First-principles data

GGA-PBEsol predicts that nickel tantalate (NiTa2O6) (space group P-1, #2) ((001) plane strained biaxially by +2%, remaining dimensions unchanged) has a mean nearest-neighbor separation of 1.850 Å, a smallest first-neighbour distance of tantalum of 1.775 Å and a distance from Ta to its farthest first-shell neighbor of 2.299 Å.